{"compound": "zincblende Si0.5Ge0.5", "system": "H in an interstitial position paired with a C substitutional on Si, an ordered alloy, net spin 0 μB at charge +1 and 1 μB at charge 0", "method": "HSE06 hybrid DFT", "remark": "the same atoms are lower as another defect; other motions may carry the capture; such barriers missed their lab check, and real ones can be far lower", "Marcus barrier for electron capture in charge state +1 [eV]": 1.51}
{"compound": "InGaZnO4", "space_group": "P2/m", "system": "Hf on In's site next to W on In's site, with its cations ordered, on the In site with 6 O neighbours at a mean 2.19 Å and the In site with 6 O neighbours at a mean 2.19 Å, net spin 1 μB at charge +3 and 2 μB at charge +2, in a metastable form at charge +2", "method": "HSE06 hybrid DFT", "remark": "the pair isn't bound at some charges; from an extrapolated curve; such barriers missed their lab check, and real ones can be far lower", "Marcus barrier for electron capture in charge state +3 [eV]": 0.06, "Marcus activation energy for hole capture by the defect in charge state +2 [eV]": 0.56}
{"compound": "cubic zinc telluride", "system": "vacant Te site, net spin 0 μB at charge +2 and 1 μB at charge +1", "method": "DD-r²SCAN", "remark": "one charge is never the lowest (negative U); one vibration describes it poorly; such barriers missed their lab check, and real ones can be far lower", "Marcus barrier for electron capture in charge state +2 [eV]": 0.00, "Marcus activation energy for hole capture by the defect in charge state +1 [eV]": 0.21}
{"compound": "elemental silicon-I", "system": "Cl in an interstitial position paired with a substitutional As atom, net spin 1 μB at charge +1 and 0 μB at charge 0, in a metastable form at charge +1", "method": "HISS", "remark": "it has rearranged away from the named sites; one charge is never the lowest (negative U); such barriers missed their lab check, and real ones can be far lower", "Marcus barrier for electron capture in charge state +1 [eV]": 0.38, "classical hole-capture energy barrier from the crossing of the configuration-coordinate curves, initial charge 0 [eV]": 0.00, "Marcus activation energy for hole capture by the defect in charge state 0 [eV]": 0.00}
{"compound": "α-aluminium oxide", "system": "vacant O site paired with a La substitutional on Al, net spin 0 μB at charge +2 and 1 μB at charge +1, in a metastable form at charge +2", "method": "DD-r²SCAN", "remark": "such barriers missed their lab check, and real ones can be far lower", "Marcus barrier for electron capture in charge state +2 [eV]": 2.34, "classical hole-capture energy barrier from the crossing of the configuration-coordinate curves, initial charge +1 [eV]": 2.04, "Marcus activation energy for hole capture by the defect in charge state +1 [eV]": 1.87}
{"compound": "4H-carborundum", "space_group": "#186", "system": "vacant Si site paired with a P substitutional on Si, on the hexagonal site of Si and the quasi-cubic site of Si, net spin 2 μB at charge -1 and 1 μB at charge -2", "method": "HISS", "remark": "such barriers missed their lab check, and real ones can be far lower", "Marcus barrier for electron capture in charge state -1 [eV]": 0.21}
{"compound": "bixbyite indium sesquioxide", "system": "H in an interstitial position paired with a N substitutional on O, net spin 1 μB at charge +3 and 0 μB at charge +2, in a metastable form at charge +2", "method": "HISS", "remark": "it has rearranged away from the named sites; one charge is never the lowest (negative U); the pair isn't bound at some charges; the carrier changes its orbital on the way; the host also self-traps holes; such barriers missed their lab check, and real ones can be far lower", "Marcus activation energy for hole capture by the defect in charge state +2 [eV]": 0.02}
{"compound": "monoclinic hafnium dioxide", "system": "H in an interstitial position paired with a W substitutional on Hf, net spin 2 μB at charge +1 and 1 μB at charge 0, in a metastable form at charge +1", "method": "DD-r²SCAN", "remark": "the carrier changes its orbital on the way; one vibration describes it poorly; the carrier moves to other atoms on the way, and a lower barrier may exist; such barriers missed their lab check, and real ones can be far lower", "Marcus barrier for electron capture in charge state +1 [eV]": 0.00}
{"compound": "2H-aluminium nitride", "system": "Pd substitutional on Al, net spin 2 μB at charge -1 and 1 μB at charge -2", "method": "r2SCAN meta-GGA", "remark": "such barriers missed their lab check, and real ones can be far lower", "Marcus barrier for electron capture in charge state -1 [eV]": 0.57, "Marcus activation energy for hole capture by the defect in charge state -2 [eV]": 2.35}
{"compound": "beta-trisilicon tetranitride", "system": "Ti substitutional on Si paired with a Mg substitutional on Si, net spin 0 μB at charge 0 and 1 μB at charge -1, in a metastable form at charge -1", "method": "r2SCAN meta-GGA", "remark": "the spin is unsure; one vibration describes it poorly; the carrier changes its orbital on the way; the carrier moves to other atoms on the way, and a lower barrier may exist; from an extrapolated curve; such barriers missed their lab check, and real ones can be far lower", "Marcus barrier for electron capture in charge state 0 [eV]": 0.05}
{"compound": "cubic gallium monoarsenide", "system": "vacant Ga site paired with an O substitutional on As, net spin 2 μB at charge 0 and 1 μB at charge -1", "method": "HISS", "remark": "the carrier changes its orbital on the way; such barriers missed their lab check, and real ones can be far lower", "Marcus barrier for electron capture in charge state 0 [eV]": 1.25, "Marcus activation energy for hole capture by the defect in charge state -1 [eV]": 0.02}
{"compound": "B1 magnesium monoxide", "system": "Tc substitutional on Mg, net spin 2 μB at charge +1 and 1 μB at charge 0", "method": "DD-r²SCAN", "remark": "the carrier changes its orbital on the way; such barriers missed their lab check, and real ones can be far lower", "Marcus barrier for electron capture in charge state +1 [eV]": 0.88}
{"compound": "ordered Hf0.5Zr0.5O2", "space_group": "#7", "system": "vacant Zr site paired with a vacant O site, on the O site with 2 Hf + 1 Zr neighbours at a mean 2.11 Å, net spin 1 μB at charge +1 and 0 μB at charge 0, in a metastable form at charge 0", "method": "HISS", "remark": "the host also self-traps holes; such barriers missed their lab check, and real ones can be far lower", "Marcus activation energy for hole capture by the defect in charge state 0 [eV]": 0.02}
{"compound": "diamond (carbon)", "system": "substitutional Ti atom, net spin 1 μB at charge +1 and 0 μB at charge 0", "method": "r2SCAN meta-GGA", "remark": "one charge would lose its carrier to a band; from an extrapolated curve; such barriers missed their lab check, and real ones can be far lower", "Marcus activation energy for hole capture by the defect in charge state 0 [eV]": 0.28}
{"compound": "hexagonal lanthanum(III) oxide", "space_group": "#164", "system": "vanadium substitutional on La, net spin 3 μB at charge -1 and 4 μB at charge -2, in a metastable form at charge -1", "method": "r2SCAN meta-GGA", "remark": "it has rearranged away from the named sites; from an extrapolated curve; such barriers missed their lab check, and real ones can be far lower", "Marcus barrier for electron capture in charge state -1 [eV]": 0.12}
{"compound": "rutile titanium(IV) oxide", "space_group": "#136", "system": "Au substitutional on Ti, net spin 1 μB at charge 0 and 0 μB at charge -1, in a metastable form at charge 0 and -1", "method": "HISS", "remark": "one charge is never the lowest (negative U); depends on the cell's size; a lower state was found; such barriers missed their lab check, and real ones can be far lower", "Marcus barrier for electron capture in charge state 0 [eV]": 0.23}
{"compound": "bixbyite yttrium(III) oxide", "system": "vanadium substitutional on Y, on the Y site with 6 O neighbours at a mean 2.28 Å, net spin 2 μB at charge 0 and 3 μB at charge -1", "method": "r2SCAN meta-GGA", "remark": "the host also self-traps holes; such barriers missed their lab check, and real ones can be far lower", "Marcus activation energy for hole capture by the defect in charge state -1 [eV]": 1.15}